{"compound": "LiBiO2", "space_group": "Ibam", "method": "DD-r²SCANH with spin-orbit coupling", "excess of the smallest direct bandgap over the fundamental bandgap at the DD-r2SCANH level [eV]": 0.01}
{"compound": "Li2ZnO2", "space_group": "P-4m2", "method": "DD-r²SCANH with spin-orbit coupling", "excess of the smallest direct bandgap over the fundamental bandgap at the DD-r2SCANH level [eV]": 0.00}
{"compound": "BeSiN2", "space_group": "Pna21", "method": "DD-r²SCANH", "excess of the smallest direct bandgap over the fundamental bandgap at the DD-r2SCANH level [eV]": 0.19}
{"compound": "α-HfNBr", "method": "DD-r²SCANH with spin-orbit coupling", "excess of the smallest direct bandgap over the fundamental bandgap at the DD-r2SCANH level [eV]": 0.00}
{"compound": "CaHgO2", "space_group": "R-3m", "method": "DD-r²SCANH with spin-orbit coupling", "excess of the smallest direct bandgap over the fundamental bandgap at the DD-r2SCANH level [eV]": 0.44}
{"compound": "Cd2GeI6", "space_group": "R-3m", "method": "DD-r²SCANH with spin-orbit coupling", "excess of the smallest direct bandgap over the fundamental bandgap at the DD-r2SCANH level [eV]": 0.19}
{"compound": "LiGaSe2", "space_group": "Pna21", "method": "DD-r²SCANH with spin-orbit coupling", "excess of the smallest direct bandgap over the fundamental bandgap at the DD-r2SCANH level [eV]": 0.00}
{"compound": "CdAl2Te4", "space_group": "I-42m", "method": "DD-r²SCANH with spin-orbit coupling", "excess of the smallest direct bandgap over the fundamental bandgap at the DD-r2SCANH level [eV]": 0.00}